Calculated properties

Q: What does LDA give for rock-salt LiBr (space group Fm-3m)?
A: The total energy per atom referenced to the wurtzite (B4) structure is -30.72 meV atom⁻¹.